Calculated properties

1. diamond cubic Si, gold–indium complex (Au_Si–In_Si), charge +1, spin 1/2, about Cs symmetry, nucleus: Si with 3 Si at 2.33 to 2.37 Å and 1 Au at 2.43 Å, 4.15 Å from the atom with the most spin, mean of 2 alike: hybrid DFT (HSE06) ∫(ρ↑ − ρ↓) dV over the atom's Voronoi cell 0.074 electrons, PAW-sphere s spin population of the atom 0.002 electrons, local p-channel spin population (PAW-sphere projection) 0.025 electrons, d-orbital spin population in the atom's PAW sphere 0.003 electrons
2. the reaction CH3CH2OH* → CH2CH2OH* + H* on Mo(110) precovered with 2.3 (Cp) per nm², 1.75 nm² cell: harmonic transition-state theory on RPBE//rev-vdW-DF2 (remark: any barrier to entering the layer is left out) base-10 logarithm of the reaction probability per incident gas molecule at 300 °C, if not blocked by the layer -15.9
3. added bromine atom in amorphous Ta2N, in one cell, at the most stable site, with nearby atoms Ta 2.50, Ta 2.74, Ta 2.75, N 2.87, N 2.87, Ta 2.90, Ta 2.91, Ta 2.92 Å away, without zero-point energy: RPBE on rescaled r²SCAN geometries (remark: not checked against measurements; a most stable site has a host atom moved to another place, and a lower one may have been missed; a learned potential made the glass) lowest site solution energy per atom referenced to gaseous Br2 0.97 eV
4. V2N in P-31m, dissolved Ge, rich limits set by the pure elements or spontaneous vacancies, ignoring other compounds: optB86b-vdW on r²SCAN geometries (remark: not checked against measurements) equilibrium E_a for interstitial diffusion from the ground-state site, V-rich 3.32 eV, equilibrium E_a for interstitial diffusion from the ground-state site, N-rich 4.70 eV
5. interstitial O near the interface of amorphous HfO2 on amorphous Al2O3, 3.1 Å into the amorphous HfO2 from interface 1, bonded to 2 Hf + 1 O at charge +2, bonded to 3 Hf at charge -2: hybrid DFT (HSE06) (remark: one site in one model) total spin magnetization in charge state +2 0.00 μ_B, shortest bond length of the O atom, to O, charge state +2 1.419 angstrom, partial charge of the oxygen atom from intrinsic atomic orbitals, charge state +2 -0.45 e
6. a-ZrSiO4, one H2O molecule, at one cell's bottleneck, in a ring of 4 Zr, 2 Si and 6 O atoms, centred 2.03 Å from the nearest atom of the undisturbed glass, closest contact H to O 1.63 Å: transition-state theory on r²SCAN+rVV10 (remark: not checked against measurements; a learned potential made the glass; may hold only below about 10^-7 Pa; for the intact gas, which may also react with the glass; a lower path may be missing; uncertain by an order of magnitude or more; a real film may be far more permeable) log10 of that cell's dilute-gas permeability in mol/(m s Pa) at 25 °C -31.5
7. gaseous AlCpH, name: (cyclopentadienyl)hydridoaluminium: G0W0@ωB97X-D3(BJ)//ωB97X-D3(BJ) (remark: not checked against measurements) E_B of occupied level 1 (numbered from the HOMO, degenerate levels grouped) 6.7 eV, E_B of occupied level 2 (numbered from the HOMO, degenerate levels grouped) 9.2 eV, E_B of occupied level 3 (numbered from the HOMO, degenerate levels grouped) 9.6 eV, E_B of occupied level 4 (numbered from the HOMO, degenerate levels grouped) 11.2 eV, E_B of occupied level 5 (numbered from the HOMO, degenerate levels grouped) 11.9 eV, E_B of occupied level 6 (numbered from the HOMO, degenerate levels grouped) 13.5 eV
8. GaAs in No. 216, Sb substituting for As at the As core of a 30° Shockley partial, Burgers vector 1/6⟨112⟩, line along ⟨110⟩, glide plane (111), core structure: glide set, with its core atoms paired along the line, one defect per 16.0 Å of line: HSE06 on r²SCAN geometries (remark: not checked against measurements) thermodynamically stable defect charge state at the core, midgap Fermi level 0.00 e, thermodynamically stable defect charge state in bulk, midgap Fermi level 0.00 e